Calculated properties

| compound | symmetry | method | result |
|---|---|---|---|
| BiSi₂O₄ | P1 | r2SCAN+rVV10 | density 4.51 g/cm³; energy above competing phases 60 meV/atom; cohesive energy 5.93 eV/atom; states at Fermi level 0.02 per eV per atom |
| CuInXeBr₄ | P2/c | r2SCAN+rVV10 | density 4.09 g/cm³; energy above competing phases 72 meV/atom; cohesive energy 2.44 eV/atom |
| Mg₂MnRuN₄ | P2₁/m | DFT (r2SCAN) | density 5.76 g/cm³; energy above competing phases 42 meV/atom; cohesive energy 4.59 eV/atom |
| CsRb₃MgCr₃Cl₁₂ | R3̄ | r2SCAN+rVV10 | density 3.34 g/cm³; energy above competing phases 13 meV/atom; cohesive energy 3.57 eV/atom |